Calculated properties

formula, case, theory, remark, fraction of reflected electrons with conserved in-plane wavevector, interband reflection probability of electrons
"fcc-Cu(111) with post-deposition-annealed O, 7.9 atoms/nm² placed at random", "average of 2 samples, 89 Å² surface supercell", r2SCAN meta-GGA, not checked against measurements, 0.36, 0.00
fcc Ir(111) with one adsorbed F atom per cell, 102 Å² surface cell, r2SCAN meta-GGA, not checked against measurements, 0.83, 0.42